Calculated properties

compound  symmetry  system  theory  remark  result
intermetallic Ca₂Ag₆Zn  P3̄m1  -  DFT (r2SCAN)  -  electronic density of states near the Fermi level (within about 0.4 eV) 0.342 states/eV per atom
zirconium titanium vanadium carbide Zr₂Ti₂VC₅  R3̄m  neutral vanadium monovacancy (v_V), supercell size: 40 atoms  hybrid DFT (HSE06)  -  electronic density of states near the Fermi level (within about 0.4 eV) 0.211 states/eV per atom
Ir2Co5  R-3m  -  DFT (r2SCAN)  -  electronic density of states near the Fermi level (within about 0.4 eV) 0.957 states/eV per atom; degree of spin polarisation around EF -57.25 %; maximum spin magnetic moment on a single atom 1.977 μB
Sn₂GeSi  Pm  Sn-site Sb (SbSn) (site 4 of 6), site fraction 1/12  r2SCAN+D3(BJ)  -  electronic density of states near the Fermi level (within about 0.4 eV) 0.164 states/eV per atom
barium iridium oxide Ba₂IrO₄  I4/mmm  Ir-site Sn (SnIr), site fraction 1/5  SOGGA  -  electronic density of states near the Fermi level (within about 0.4 eV) 0.393 states/eV per atom
SnGeSi₄  P3m1  Ge-site Ga (GaGe) (next to 1 Ge and 3 Si), site fraction 1/6  DFT (PBEsol)  -  electronic density of states near the Fermi level (within about 0.4 eV) 0.099 states/eV per atom
AuCu6Sn5  P-6m2  -  HSEsol  -  electronic density of states near the Fermi level (within about 0.4 eV) 0.304 states/eV per atom
cubic perovskite BaFeO₃  -  Fe-site Sn (SnFe), site fraction 1/8  r2SCAN+rVV10  -  electronic density of states near the Fermi level (within about 0.4 eV) 0.140 states/eV per atom; degree of spin polarisation around EF 45.55 %; total magnetic moment per cell 28 μB; maximum spin magnetic moment on a single atom 3.534 μB
Mg7Sc  Fm-3m  Y substituting for Sc, 1 in 8  hybrid DFT (HSE06)  -  electronic density of states near the Fermi level (within about 0.4 eV) 0.609 states/eV per atom
intermetallic ZrPt₆Zn₅  C2/m  neutral Zn monovacancy (VZn) (site 1 of 3), supercell size: 36 atoms  DFT (r2SCAN)  doubtful  electronic density of states near the Fermi level (within about 0.4 eV) 0.243 states/eV per atom
barium gallium tin antimonide BaGaSnSb₃  P2₁/m  -  DFT (r2SCAN)  -  electronic density of states near the Fermi level (within about 0.4 eV) 0.181 states/eV per atom
ZrSnS2Se2  -  sheet, under -0.5% of biaxial strain in its plane  optB88-vdW  -  electronic density of states near the Fermi level (within about 0.4 eV) 0.172 states/eV per atom